* amorphous In-Ga-Zn oxide (In:Ga:Zn = 1:1:2), 36 Zn atoms, defect-free, quenched sample 1: HSE06 on r2SCAN geometries (remark: such values missed their lab check; a learned potential made the glass) overall mean magnitude of the ⁶⁷Zn NMR quadrupolar coupling C_Q 23.6 MHz, average absolute nuclear quadrupole coupling constant (C_Q) of ⁶⁷Zn for the 30 sites with 4-fold oxygen coordination 22.2 MHz, average absolute nuclear quadrupole coupling constant (C_Q) of ⁶⁷Zn for the 4 sites with 5-fold oxygen coordination 20.4 MHz
* amorphous oxide with a metal composition of In:Ga:Zn = 1:4:1, 12 Zn atoms, melt-quench model no. 2, without defects: r2SCAN with semicore states (remark: such values missed their lab check; a learned potential made the glass) overall mean magnitude of the ⁶⁷Zn NMR quadrupolar coupling C_Q 19.4 MHz, average absolute nuclear quadrupole coupling constant (C_Q) of ⁶⁷Zn for the 7 sites with 4-fold oxygen coordination 23.1 MHz, average absolute nuclear quadrupole coupling constant (C_Q) of ⁶⁷Zn for the 5 sites with 5-fold oxygen coordination 14.2 MHz